Calculated properties

Rb2Ga2Se3 (space group C2/m)
functional: r2SCAN+rVV10
distance to the next valence band: 0.84 eV

monoclinic C4H12I5N (space group C2/c, No. 15)
functional: r2SCAN+rVV10
distance to the next valence band: 0.00 eV

cubic Cs2I6IrTl (space group Fm-3m, No. 225)
functional: r2SCAN+rVV10
distance to the next valence band: 0.00 eV

hexagonal B2O12Rb3Ta3 (space group P-62m, No. 189)
functional: r²SCAN
distance to the next valence band: 0.00 eV

orthorhombic As6Ba4Cd3Li2 (space group Cmcm, No. 63)
functional: r2SCAN+rVV10
distance to the next valence band: 0.00 eV

tetragonal PPdS4Tl (space group I4/mcm, No. 140)
functional: r2SCAN+rVV10
distance to the next valence band: 0.19 eV

Sr2YbSbBr3 (space group P4/mmm)
functional: r2SCAN+rVV10
distance to the next valence band: 0.00 eV

orthorhombic Li8P2S (space group Immm, No. 71)
functional: r²SCAN
distance to the next valence band: 0.08 eV

cubic Br6Fr2NaTb (space group Fm-3m, No. 225)
functional: r2SCAN+rVV10
distance to the next valence band: 0.00 eV

orthorhombic K2N3Re (space group Cmcm, No. 63)
functional: r²SCAN
distance to the next valence band: 0.00 eV

C20H22CdN8O6 (space group P-1)
functional: r2SCAN+rVV10
distance to the next valence band: 0.00 eV

triclinic C14H13F2N3O2S (space group P-1, No. 2)
functional: r2SCAN+rVV10
distance to the next valence band: 0.00 eV